{"formula": "rhombohedral GaInZnO4", "sg": "R3m", "case": "cerium replacing zinc, ordered approximant, 1e20 defects/cc, each with charge +2, excl. free-carrier scattering, directional avg.", "xc": "r2SCAN + T-matrix and Boltzmann transport", "remark": "this method missed its lab check on dopants that give free carriers; the real, disordered material conducts heat much less well", "lattice thermal conductivity κL at 300 K in the mass-only approximation for defect scattering [W/mK]": 20.5}
{"formula": "single Re adatom on β-Si3N4(10-10) with 4.5 NH2 and 4.5 NH per nm²", "case": "adsorbed without reacting with the surface", "xc": "r2SCAN+rVV10", "remark": "this method missed its lab check", "binding energy relative to the free atom (positive = bound) [eV]": 0.76}